{"formula": "Si(100)-2×1 saturated with one NH₂ and one H per dimer (NH₂ groups aligned on one side of the row)", "case": "band of the Si-N stretch of NH2 bonded to Si (mixed with the motion of the slab's own bonds; 2 modes per cell) at the reacting site before the step N-H* + HfCl4 → N-HfCl3* + HCl, cell area 1.2 nm²", "xc": "r2SCAN+rVV10", "harmonic wavenumber of the band's lowest mode [cm-1]": 799, "harmonic wavenumber of the band's highest mode [cm-1]": 811}
{"formula": "β-Si₃N₄(0001) surface terminated with 6.0 NH₂ and 6.0 NH per nm²", "case": "band of the skeletal bend at C bonded to three C and Hf (mixed with the C-C stretch of CH3 bonded to C; skeletal bend at CH bonded to two C and Hf; the higher in wavenumber of 2 such; 4 modes per cell) at the reacting site after the step N-H* + Hf(MeCp)2Me(OMe) → N-Hf(MeCp)2(OMe)* + CH4, cell area 1.5 nm²", "xc": "r2SCAN+rVV10", "remark": "such values missed their lab check in r2SCAN+rVV10; the product may have lower forms; less sure, as it couples to atoms that were held", "harmonic wavenumber of the band's lowest mode [cm-1]": 630, "harmonic wavenumber of the band's highest mode [cm-1]": 647}